compound  symmetry  theory  result
Ba3Co2F12  Pn-3m  r2SCAN+rVV10  density 4.93 g/cm³; energy above competing phases 25 meV/atom; cohesive energy 4.90 eV/atom
TaV2O6N  Pa-3  r²SCAN  density 3.91 g/cm³; energy above competing phases 119 meV/atom; cohesive energy 6.35 eV/atom
In6Se2S5  P-1  r²SCAN  density 5.53 g/cm³; cohesive energy 3.25 eV/atom; states at Fermi level 0.303 per eV per atom
Ti3Ta3N7  R3  GGA-PBEsol  density 9.67 g/cm³; energy above competing phases 33 meV/atom; states at Fermi level 0.23 per eV per atom